DFT results

r2SCAN+rVV10 gives the etch step (*Si)3SiH + HF(g) + NH3(g) → (*Si)3SiF + H2(g) + NH3(g) (HF replacing H, with NH3 as the proton's relay) on Si(111) with one H on each top Si atom (A = 1.15 nm² per surface cell) a r(Si-F) at the TS, bond formed of 1.75 Å, a r(N-H) at the TS, bond formed of 1.04 Å, a H-H distance at the transition state (a bond that the reaction forms) of 1.68 Å, a F-H separation at the saddle point (bond broken in the reaction) of 1.71 Å, a N-H separation at the saddle point (bond broken in the reaction) of 1.04 Å and a Si-H separation at the saddle point (bond broken in the reaction) of 1.58 Å.